Computed values

| crystal | symmetry | system | method | remark | result |
|---|---|---|---|---|---|
| AgZn3GaS5 | P1, #1 | In-on-Zn substitution (In_Zn) (site 4 of 6), substitution level 1/12 | HSE06 hybrid DFT | - | computed widest gap near the Fermi level 1.764 eV; computed gap between filled and empty levels 0.388 eV; net spin moment of the cell 1 μB; largest spin moment on one atom 0.238 μB |
| MnRh2Sb | I4/mmm | (100) surface, 8.2 Å film | HSE06 hybrid DFT | - | density of states within about 0.2 eV of the Fermi level 0.310 states/eV per atom; spin polarisation near the Fermi level 5.13 %; largest spin moment on one atom 4.602 μB |
| TiNb2C | P63/mmc, #194 | (10-10) slab, 10.6 Å thick | HISS | - | work function 3.2 eV |
| Y3AlO | Pm-3m | neutral O vacancy, 40-atom cell, from the pure elements | HSE06 hybrid DFT | doubtful: it includes the strain energy of another functional's geometry | formation energy 6.6 eV |